Q: What does SevenNet-0 (machine-learned potential) give for Ca4PdAg in P4/mcc?
A: The E_form is -0.39 eV atom⁻¹.

Q: What does SCAN give for the (100) surface plane of AuLiS2 in C2/m (6.7 Å film)?
A: The calculated bandgap energy is 1.17 eV.